r2SCAN predicts that TlRhSe2 (#166) has a density of 8.46 g/cc, a formation energy with respect to competing phases of 36 meV per atom, a cohesion energy of 3.61 eV per atom and a density of states at the Fermi level of 0.29 per eV per atom. phonons at Γ and the response to a field (r2SCAN+rVV10) gives BaSn5S6 (#31) (temperature: 600, bands: hse06, carriers: holes, doping: 19) an effective polar optical phonon energy of 20 meV. r2SCAN predicts that Ti2O3F2 (#15) has a heat of formation of -3.47 eV per atom. r2SCAN predicts that Y3Ru3Ga (Cmcm) has an incompressibility of 105 GPa. r2SCAN+rVV10 gives InSn2Sb (#122) a heat of formation of 0.01 eV per atom. r2SCAN predicts that MgB2O4 (#4) has a theoretical min. direct gap of 6.82 eV. r2SCAN gives Co2Mn7N9 (C2/m) a modulus of elasticity in shear of 133 GPa and a modulus of elasticity in tension of 336 GPa. HSEsol gives Nd3AlSe6 (#36) a heat of formation of -1.89 eV per atom. Boltzmann equation in PET-MAD, on a structure that the potential relaxed and DFT didn't predicts that AlSbO4 (#65) (temperature: 300) has a relative coherence contribution to the lattice thermal conductivity at 300 K (BTE, machine-learned potential) of 0.63 %, a fractional four-phonon scattering rate Γ4/Γ_tot of heat-carrying phonons at 300 K from the Boltzmann transport equation (BTE) using an ML interatomic potential of 2.6 %, a Λ50 at 300 K (phonon BTE, MLIP) of 64.8 nm, a κ_lat (a axis, 300 K, MLIP-BTE) of 45.07 W/m-K, a κL along b at 300 K (BTE, MLIP) of 25.99 W/m-K and a c-axis lattice thermal conductivity at 300 K from the Boltzmann transport equation with a machine-learned potential of 53.31 W/m-K. r2SCAN predicts that the (11-21) surface of Si5C2N4 (#185) (remark: may be polar) has a surface energy γ of 3.28 J m⁻². HSE06 gives Ta2O3Br3 (#47) a net magnetization of 0.00 Bohr magnetons per atom. HSE06 predicts that NaBiTeSe (#166) has a theoretical band gap of 1.74 eV. r2SCAN predicts that the (0 1 0) surface of RbGeF3 (#33) (differently terminated) has a surface energy γ of 0.21 J m⁻². r2SCAN predicts that the (0 0 1) surface of La9Cu4Pd5O18 (#123) has a workfunction of 4.56 eV. r2SCAN+rVV10 gives SrB2O4 (#60) a low-frequency dielectric constant of 6.2. r2SCAN+rVV10 predicts that BiAs (#160) has a heat of formation of -0.05 eV per atom. a learned potential, on a structure that the potential relaxed and DFT didn't gives ordered Mg0.5Zn0.5Se2 (#148) a mean atomic volume of the structure optimised with a machine-learned potential and not with DFT of 21.15 Å³/atom, an E_f (MLIP energy and geometry, not DFT-relaxed) of -0.783 eV per atom and a ML-potential decomposition energy (negative if stable, structure relaxed by the potential and not by DFT) of 48 meV per atom. r2SCAN+rVV10 gives LiYSnTe3 (#44) a net magnetization of 0.00 Bohr magnetons per atom. HSE06 predicts that ordered Al2Sn0.5Ge0.5Te (#121) (wavelength: 248) has a 248 nm refractive index calculated with the HSE06 hybrid functional of 2.58 and a birefringence at 248 nm from the HSE06 band structure of 0.130. r2SCAN predicts that the (1 3 1) surface of Co5Pt (#65) has a workfunction of 5.00 eV. r2SCANh, of the electrons alone, at long wavelengths predicts that NaNb3O5F6 (P6322) has an optical anisotropy Δn of 0.473 and a refraction index of 1.776. HSE06 predicts that Zn4H2SeBr4 (#36) has a mean atomic volume of 27.9 Å³/atom. r2SCAN+rVV10 predicts that Ga3AlAs4 (I-42m) has a mean atomic volume of 22.6 Å³/atom. r2SCAN gives the (1 4 1) surface of ordered Hf0.5Ti0.5O2 (#29) a surface energy γ of 1.28 J m⁻². r2SCAN+rVV10 gives Bi4SiTe7 (#164) a density of 7.34 g/cc, a formation energy with respect to competing phases of 76 meV per atom and a cohesion energy of 2.88 eV per atom. Boltzmann equation in PET-MAD, on a structure that the potential relaxed and DFT didn't gives YHfCON3 (P-3m1) (temperature: 300) an average lattice thermal conductivity at 300 K from the Boltzmann transport equation with a machine-learned potential of 4.37 W/m-K, a highest principal lattice thermal conductivity at 300 K from the Peierls–Boltzmann equation with a machine-learned force field of 5.32 W/m-K, a smallest eigenvalue of κ_lat (ML potential, phonon BTE, T = 300 K) of 2.48 W/m-K, a κL anisotropy (max/min) at 300 K from the phonon BTE with an ML potential of 2.15, a mean phonon thermal conductivity κph at 300 K for isotopically pure material (Boltzmann transport, machine-learned force field) of 4.37 W/m-K and a mean relative phonon linewidth at 300 K (BTE, machine-learning potential) of 3.37 %. Boltzmann equation in r2SCAN gives MgGe(BO3)2 (#148) (temperature: 300) a mean κ_lat at T = 300 K obtained by solving the phonon Boltzmann equation with r2SCAN force constants of 18.80 W/m-K, a minimum over directions of the r2SCAN lattice thermal conductivity (LTC) at 300 K of 12.8 W/m-K, a max-to-min anisotropy ratio of the phonon thermal conductivity at 300 K from r²SCAN BTE calculations of 1.70, an average frequency-normalised phonon linewidth at 300 K (Boltzmann transport, r2SCAN) of 0.75 % and a proportion of κL due to wave-like phonon tunnelling at 300 K (Boltzmann equation, r2SCAN) of 1.52 %. r2SCAN gives MgNb2N3 (#162) a modulus of elasticity in shear of 177 GPa and a modulus of elasticity in tension of 434 GPa. r2SCAN gives CuS (#166) a heat of formation of -0.30 eV per atom. Experimentally, CuS (covellite, P63/mmc) has a formation enthalpy of -0.275 eV/atom (298.15 K). Boltzmann equation in PET-MAD, on a structure that the potential relaxed and DFT didn't predicts that Sc2O2S (#194) (temperature: 300) has a relative coherence contribution to the lattice thermal conductivity at 300 K (BTE, machine-learned potential) of 2.10 %, a fractional four-phonon scattering rate Γ4/Γ_tot of heat-carrying phonons at 300 K from the Boltzmann transport equation (BTE) using an ML interatomic potential of 4.7 %, a Λ50 at 300 K (phonon BTE, MLIP) of 18.1 nm, a κ_lat (a axis, 300 K, MLIP-BTE) of 16.05 W/m-K, a κL along b at 300 K (BTE, MLIP) of 16.05 W/m-K and a c-axis lattice thermal conductivity at 300 K from the Boltzmann transport equation with a machine-learned potential of 9.84 W/m-K. HSEsol gives stannite-type Cu2HgSiTe4 a theoretical band gap of 0.87 eV. HSE06 gives Lu2O2(O2) (#14) (temperature: 300) a κL along the highest-κL direction (BTE, HSE06, 300 K) of 13.17 W/m-K, an orientation-averaged phonon thermal conductivity at 300 K excluding phonon-isotope scattering (BTE with the HSE06 hybrid functional) of 11.87 W/m-K, a 4-phonon scattering normalised by total scattering for heat-transporting modes at 300 K (phonon Boltzmann equation, HSE06 hybrid DFT) of 3.6 %, a phonon mean-free-path at a normalised accumulated thermal conductivity of 0.5 at 300 K (Peierls–Boltzmann equation, HSE06) of 63.7 nm, a κ_lat (a axis, 300 K, HSE06 BTE) of 13.04 W/m-K and a b-axis lattice thermal conductivity at 300 K (HSE06, phonon BTE) of 12.23 W/m-K.